First-principles data

CH₃CH₂C(O)CHCHCHCH adsorbed on the Rh(111) surface / rev-vdW-DF2 / shortest bond from adsorbate C to surface Rh: 2.04 Å / shortest bond from adsorbate O to surface Rh: 2.20 Å / longest C-C bond length within the adsorbate: 1.54 Å / C-O bond length within the adsorbate: 1.35 Å